Computed values

FePdSc (Imma, #74) | MACE-MPA-0 (machine-learned potential) | lowest optical phonon at the zone centre (negative if imaginary) 40.39 cm⁻¹
Al2BaO6Zr (R32, #155) | SevenNet-l3i5 (machine-learned potential) | lowest optical phonon at the zone centre (negative if imaginary) -228.9 cm⁻¹
purple plague (AuAl2) (Fm-3m), +1.5% uniaxial strain along [001] | PET-OMat-S (machine-learned potential) | lowest optical phonon at the zone centre (negative if imaginary) 204.9 cm⁻¹
Pb2SnTiO6 (Amm2) | MACE-MPA-0 (machine-learned potential) | lowest optical phonon at the zone centre (negative if imaginary) -69.64 cm⁻¹
La2NiSiO6 (P-1) | SevenNet-l3i5 (machine-learned potential) | lowest optical phonon at the zone centre (negative if imaginary) 54.32 cm⁻¹
Al2NP (R3m), +2.4% biaxial strain in the (0001) plane, other dimensions held | vdW-DF-cx | lowest optical phonon at the zone centre (negative if imaginary) 148.9 cm⁻¹
InAl3P2As2 (Pmm2), +1.5% biaxial strain in the (010) plane | PBEsol | lowest optical phonon at the zone centre (negative if imaginary) 61.71 cm⁻¹
CdHg4SeTe4 (R-3m, #166) | MACE-MPA-0 (machine-learned potential) | lowest optical phonon at the zone centre (negative if imaginary) -57.88 cm⁻¹
BiGeS4Sb (I-4m2, #119) | PET-OMat-S (machine-learned potential) | lowest optical phonon at the zone centre (negative if imaginary) -190.3 cm⁻¹
rhombohedral AlLaO3 | MACE-MPA-0 (machine-learned potential) | lowest optical phonon at the zone centre (negative if imaginary) 43.44 cm⁻¹
Na4Fe4PAs3 (Pmm2) | PET-OMat-S (machine-learned potential) | lowest optical phonon at the zone centre (negative if imaginary) 92.87 cm⁻¹
WO3 (Pm-3m) | PBEsol | lowest optical phonon at the zone centre (negative if imaginary) -263.3 cm⁻¹
NbO5V (Pm, #6) | PET-OMat-S+D3(BJ) (machine-learned potential) | lowest optical phonon at the zone centre (negative if imaginary) -398.3 cm⁻¹
ordered CdS0.5Se0.5 (P3m1, #156), -4.5% biaxial strain in the (0001) plane, other dimensions held | MACE-MPA-0 (machine-learned potential) | lowest optical phonon at the zone centre (negative if imaginary) 25.81 cm⁻¹
VWO5 (Pmm2) | PET-OMat-S (machine-learned potential) | lowest optical phonon at the zone centre (negative if imaginary) 39.86 cm⁻¹
AsBrNaY (R3m, #160), +2% biaxial strain in the (0001) plane | r2SCAN | lowest optical phonon at the zone centre (negative if imaginary) 61.70 cm⁻¹ | mean electronic relative permittivity 5.571
CaH2 (Fm-3m, #225), at 4.5 GPa | PET-OMat-S+D3(BJ) (machine-learned potential) | lowest optical phonon at the zone centre (negative if imaginary) 806.3 cm⁻¹
CuInSe2 (P-4m2), +2% biaxial strain in the (001) plane | r2SCAN | lowest optical phonon at the zone centre (negative if imaginary) 46.43 cm⁻¹
CMo3NTa (Cm, #8) | PET-OMat-S (machine-learned potential) | lowest optical phonon at the zone centre (negative if imaginary) 117.8 cm⁻¹
ordered Sc0.5In0.5N (R-3m, #166), +3% uniaxial strain along [0001] | PBE | lowest optical phonon at the zone centre (negative if imaginary) 109.0 cm⁻¹ | mean electronic relative permittivity 9.445 | long-wavelength refractive index (mean over directions) 3.073
CRu3Zr (Pm-3m, #221), at 4 GPa | PBEsol | lowest optical phonon at the zone centre (negative if imaginary) 167.7 cm⁻¹
Fe2PtPd2Ni3 (Pmm2) | PET-OMat-S (machine-learned potential) | lowest optical phonon at the zone centre (negative if imaginary) 101.5 cm⁻¹
ordered Ga0.5Al0.5N (P3m1, #156) | PET-OMAD-S (machine-learned potential) | lowest optical phonon at the zone centre (negative if imaginary) 173.5 cm⁻¹
Co9NbTiW (P4mm, #99) | MACE-MPA-0 (machine-learned potential) | lowest optical phonon at the zone centre (negative if imaginary) 98.82 cm⁻¹
LiZn2InSe4 (I-42m) | PET-OMAD-S (machine-learned potential) | lowest optical phonon at the zone centre (negative if imaginary) 64.83 cm⁻¹
ordered GaTe0.5Se0.5, freestanding sheet | PBEsol | lowest optical phonon at the zone centre (negative if imaginary) 47.96 cm⁻¹
Ti6NbN7 (R-3m) | PET-MAD-S 1.6 (machine-learned potential) | lowest optical phonon at the zone centre (negative if imaginary) 95.97 cm⁻¹
ordered HgS0.5Se0.5 (P3m1, #156), -3% biaxial strain in the (0001) plane | SevenNet-0 (machine-learned potential) | lowest optical phonon at the zone centre (negative if imaginary) 16.00 cm⁻¹
Ba2SrPbO (P4/mmm), +3.6% biaxial strain in the (001) plane | PET-MAD-S 1.6 (machine-learned potential) | lowest optical phonon at the zone centre (negative if imaginary) 39.07 cm⁻¹
La3NPb (Pm-3m, #221), at 1 GPa | PBE+D3 | lowest optical phonon at the zone centre (negative if imaginary) 77.13 cm⁻¹
AsBaO2Ta (P4/mmm, #123) | SevenNet-l3i5 (machine-learned potential) | lowest optical phonon at the zone centre (negative if imaginary) -252.8 cm⁻¹
Ga2In2SSe3 (P3m1, #156), +4.5% biaxial strain in the (0001) plane, other dimensions held | PET-OMat-S+D3(BJ) (machine-learned potential) | lowest optical phonon at the zone centre (negative if imaginary) 15.91 cm⁻¹